At the HSE06 level, CdSiP2 (I-42d) shows a hole Fermi surface complexity factor (HSE06) of 1.0, a hole mass m_h along the lowest-mass direction with the HSE06 hybrid functional of 0.32 m_e, a largest eigenvalue of the HSE06 hole effective mass tensor of 0.56 m_e, a smallest HSE06-calculated vertical energy distance from the hole band to the next band near the VB edge of 0.19 eV, an assured N_v*K* for holes (HSE06) of 0.9 and an assured hole density-of-states effective mass (HSE06) of 0.43 m_e.
According to HSE06, ZnAl2Te4 (I-4) has a hole Fermi surface complexity factor (HSE06) of 1.2, a hole mass m_h along the lowest-mass direction with the HSE06 hybrid functional of 0.65 m_e, a largest eigenvalue of the HSE06 hole effective mass tensor of 0.65 m_e, a smallest HSE06-calculated vertical energy distance from the hole band to the next band near the VB edge of 0.03 eV, an assured N_v*K* for holes (HSE06) of 1.2 and an assured hole density-of-states effective mass (HSE06) of 0.72 m_e.